DFT results

| compound | symmetry | system | theory | remark | result | experimental value |
|---|---|---|---|---|---|---|
| chalcopyrite As2CdSn | I-42d | point defect Sn_Cd | r²SCAN+rVV10 with HSE06 band edges | further charges may be stable | ε(+/2+) − E_v 0.26 eV; E_c − ε(+/2+) 0.01 eV; ε(0/+) − E_v 0.27 eV; E_c − ε(0/+) 0.00 eV | - |
| O9P2Th2 | Cmce | point defect C_O, on the 16g position, fractional coordinates 0.17, 0.18, 0.42 | DD-RSH-CAM | further charges may be stable | ε(2+/4+) − E_v 3.22 eV; E_c − ε(2+/4+) 6.04 eV; ε(0/2+) − E_v 4.47 eV; E_c − ε(0/2+) 4.79 eV; ε(-/0) − E_v 5.35 eV; E_c − ε(-/0) 3.91 eV | - |
| 27R-SiC | R3m | B on C's site, site 3a at 0 0 0.03 | hybrid DFT (HSE06) | - | ε(0/+) − E_v 0.06 eV; E_c − ε(0/+) 2.86 eV; ε(-/0) − E_v 0.88 eV; E_c − ε(-/0) 2.04 eV | SiC (6H, P63mc): defect level above the valence band 698 meV, or 0.698 eV (for B, acceptor, hexagonal site, photoluminescence); SiC (phase not stated): defect level above the valence band 0.39 eV (for B, acceptor, electrical) |
| GaN | - | Ga_i-B_Ga pair | DFT (r2SCAN) | the host may rearrange around B_Ga–Ga_i(-1) | ε(-/0) − E_v 2.61 eV | - |
| SrCaMgSbAs | Cmc21 | O on Sb's site | hybrid DFT (HSE06) | - | ε(0/+) − E_v 1.27 eV; E_c − ε(0/+) 0.29 eV; ε(-/0) − E_v 1.48 eV; E_c − ε(-/0) 0.08 eV | - |
| AlGa4Sb5 | R3m | point defect H_i | r²SCAN+rVV10 with HSE06 band edges | - | ε(-/+) − E_v 0.28 eV; E_c − ε(-/+) 0.69 eV | - |
| CdMgTe4Zn2 | I-42m | point defect Li_Mg | r²SCAN+rVV10 with HSE06 band edges | - | ε(-/0) − E_v 0.07 eV; E_c − ε(-/0) 2.17 eV | - |
| BBa2BrO3 | P-3m1 | point defect N_O | hybrid DFT (HSE06) | - | ε(0/+) − E_v 0.87 eV; E_c − ε(0/+) 4.02 eV; ε(-/0) − E_v 2.69 eV; E_c − ε(-/0) 2.19 eV | - |
| alpha-CaN2Si | - | point defect N_Si, multiplicity 8, Wyckoff letter c, fractional position 0.23, 0.52, 0.81 | DD-RSH-CAM | further charges may be stable | ε(0/+) − E_v 2.24 eV; E_c − ε(0/+) 3.22 eV; ε(-/0) − E_v 2.32 eV; E_c − ε(-/0) 3.14 eV; ε(2-/-) − E_v 2.88 eV; E_c − ε(2-/-) 2.58 eV | - |
| La3YO6 | R-3 | Y on La's site | hybrid DFT (HSE06) | - | ε(0/2+) − E_v 0.57 eV; E_c − ε(0/2+) 4.82 eV; ε(-/0) − E_v 5.24 eV; E_c − ε(-/0) 0.15 eV | - |
| α-Al2O3 | - | Va_O-Si_Al pair | DFT (r2SCAN) | Si_Al–v_O can rearrange into a lower defect | ε(2+/3+) − E_v 2.18 eV; ε(+/2+) − E_v 2.61 eV; ε(-/+) − E_v 5.53 eV; ε(2-/-) − E_v 6.05 eV | - |
| Zn3SeS2 | Cc | F on Se's site | hybrid DFT (HSE06) | - | ε(-/+) − E_v 2.35 eV; E_c − ε(-/+) 0.63 eV | - |